Relaxed structures from a DFT study of these cases:
- solid Ti(C12H21Si)2(NH2) (C12H21Si has SMILES Cc1c(C)c([Si](C)(C)C)[c-](C)c1C); molecular crystal
- gaseous Ti(C12H21Si)2(NH2) (C12H21Si has SMILES Cc1c(C)c([Si](C)(C)C)[c-](C)c1C)

They can include metastable forms, forms that only their symmetry keeps from distorting, and reference structures, such as a clean host or a free molecule. Many lattices were held, and may come from another functional.

The crystal (Ti(C12H21Si)2(NH2), net moment 2 μB), relaxed in rev-vdW-DF2 with the lattice free:
{"group": "P-1", "cell": {"a": 9.864, "b": 10.142, "c": 12.407, "alpha": 94.01, "beta": 94.55, "gamma": 91.24}, "sites": [["C", "2i", 0.0085, 0.8109, 0.821], ["C", "2i", 0.0151, 0.1729, 0.8978], ["C", "2i", 0.0267, 0.872, 0.7234], ["C", "2i", 0.0805, 0.1179, 0.368], ["C", "2i", 0.1241, 0.2488, 0.1528], ["C", "2i", 0.131, 0.83, 0.8927], ["C", "2i", 0.1351, 0.7396, 0.4195], ["C", "2i", 0.1586, 0.9341, 0.7334], ["C", "2i", 0.1655, 0.5962, 0.0439], ["C", "2i", 0.2092, 0.026, 0.6548], ["C", "2i", 0.222, 0.9104, 0.8374], ["C", "2i", 0.2229, 0.4125, 0.5693], ["C", "2i", 0.2906, 0.8657, 0.1222], ["C", "2i", 0.2944, 0.5233, 0.6392], ["C", "2i", 0.3289, 0.3963, 0.8141], ["C", "2i", 0.3383, 0.6485, 0.6034], ["C", "2i", 0.3429, 0.5144, 0.7494], ["C", "2i", 0.3485, 0.9815, 0.8883], ["C", "2i", 0.3508, 0.5448, 0.3636], ["C", "2i", 0.4198, 0.7137, 0.6944], ["C", "2i", 0.42, 0.6326, 0.784], ["C", "2i", 0.4356, 0.8295, 0.4294], ["C", "2i", 0.4887, 0.1669, 0.3092], ["C", "2i", 0.4948, 0.3461, 0.1104], ["H", "2i", 0.0029, 0.8238, 0.191], ["H", "2i", 0.037, 0.0842, 0.4406], ["H", "2i", 0.0444, 0.0714, 0.9137], ["H", "2i", 0.049, 0.4666, 0.6901], ["H", "2i", 0.0588, 0.4238, 0.2675], ["H", "2i", 0.0626, 0.6741, 0.4547], ["H", "2i", 0.102, 0.2403, 0.9248], ["H", "2i", 0.1069, 0.5391, 0.9763], ["H", "2i", 0.1113, 0.3343, 0.1034], ["H", "2i", 0.1141, 0.7307, 0.3304], ["H", "2i", 0.115, 0.8418, 0.4483], ["H", "2i", 0.1306, 0.565, 0.1209], ["H", "2i", 0.1336, 0.2135, 0.3917], ["H", "2i", 0.1381, 0.1077, 0.6443], ["H", "2i", 0.1432, 0.4469, 0.5113], ["H", "2i", 0.1584, 0.0466, 0.3448], ["H", "2i", 0.1759, 0.3397, 0.6178], ["H", "2i", 0.1816, 0.1748, 0.1066], ["H", "2i", 0.1899, 0.2803, 0.2265], ["H", "2i", 0.2184, 0.9771, 0.5736], ["H", "2i", 0.2327, 0.3405, 0.7915], ["H", "2i", 0.2676, 0.4698, 0.3571], ["H", "2i", 0.2731, 0.5701, 0.0411], ["H", "2i", 0.2811, 0.8416, 0.2067], ["H", "2i", 0.2886, 0.9742, 0.1208], ["H", "2i", 0.2967, 0.3578, 0.5219], ["H", "2i", 0.3091, 0.0711, 0.6834], ["H", "2i", 0.3202, 0.0666, 0.9419], ["H", "2i", 0.3327, 0.4241, 0.9016], ["H", "2i", 0.3602, 0.5784, 0.2816], ["H", "2i", 0.3908, 0.8329, 0.0992], ["H", "2i", 0.3997, 0.4017, 0.114], ["H", "2i", 0.4001, 0.1937, 0.3547], ["H", "2i", 0.4104, 0.0214, 0.8277], ["H", "2i", 0.4109, 0.9257, 0.4687], ["H", "2i", 0.4126, 0.3273, 0.8009], ["H", "2i", 0.4135, 0.9192, 0.9385], ["H", "2i", 0.4293, 0.8397, 0.3412], ["H", "2i", 0.446, 0.4965, 0.3884], ["H", "2i", 0.448, 0.1287, 0.2278], ["H", "2i", 0.4526, 0.6195, 0.9579], ["H", "2i", 0.4579, 0.1909, 0.5449], ["H", "2i", 0.4617, 0.9144, 0.6506], ["H", "2i", 0.4646, 0.2417, 0.0906], ["N", "2i", 0.0404, 0.5631, 0.7175], ["Si", "2i", 0.1442, 0.7798, 0.036], ["Si", "2i", 0.3152, 0.6915, 0.4582], ["Ti", "2i", 0.188, 0.6963, 0.74]]}

A free molecule (24 C, 44 H, 1 N, 2 Si and 1 Ti atoms, net moment 1 μB), relaxed in rev-vdW-DF2:
72
pbc="F F F"
H -1.824 -0.029 2.591
H -2.813 0.473 1.38
H 0.551 -3.1 3.328
H -0.199 -3.512 1.774
H -1.033 -2.42 2.893
H 2.529 -3.375 0.373
H 2.082 -2.57 -1.139
H 0.857 -3.458 -0.213
H -2.849 3.32 -1.361
H -1.387 3.663 -0.416
H -2.73 2.779 0.329
H 1.71 2.207 -2.108
H 0.378 3.097 -2.862
H 0.715 3.307 -1.133
H -0.605 -0.49 4.079
H -0.09 1.196 3.829
H 1.025 0.001 4.532
H 4.073 0.013 0.019
H 3.008 1.029 -0.959
H 3.145 -0.708 -1.303
H -4.044 0.935 -0.098
H -3.908 -0.814 -0.406
H -4.303 0.312 -1.726
H 1.275 -1.439 -2.708
H 0.582 -0.459 -4.005
H 1.824 0.233 -2.952
H 4.291 2.484 0.729
H 3.648 4.078 1.179
H 2.96 3.209 -0.208
H 2.344 1.994 4.513
H 3.471 3.233 3.918
H 3.829 1.507 3.665
H 0.257 3.747 1.169
H 1.018 4.483 2.601
H -0.135 3.135 2.782
H -0.355 -2.861 -4.1
H -1.067 -4.325 -3.389
H 0.29 -3.52 -2.575
H -1.522 -3.626 -0.085
H -2.898 -4.303 -0.992
H -3.098 -2.825 -0.014
H -4.308 -1.806 -2.831
H -3.201 -1.567 -4.203
H -3.693 -3.211 -3.729
N -1.861 0.178 1.593
C -0.045 -2.694 2.491
C 1.73 -2.794 -0.124
C -2.16 2.905 -0.604
C 0.685 2.563 -1.943
C 0.239 0.149 3.771
C 3.097 0.037 -0.5
C -3.688 0.181 -0.818
C 0.945 -0.424 -2.962
C 3.368 3.079 0.805
C 3.019 2.254 3.684
C 0.683 3.529 2.16
C -0.631 -3.341 -3.149
C -2.409 -3.364 -0.682
C -3.422 -2.216 -3.34
C 0.651 -1.527 1.86
C 1.419 -1.555 0.659
C -1.564 1.614 -1.078
C -0.267 1.445 -1.646
C 0.759 -0.224 2.416
C 2.002 -0.264 0.48
C -2.238 0.365 -1.149
C -0.147 0.086 -2.068
C 1.566 0.601 1.55
C -1.358 -0.621 -1.728
Si 2.132 2.33 2.017
Si -1.923 -2.35 -2.196
Ti -0.383 0.037 0.328
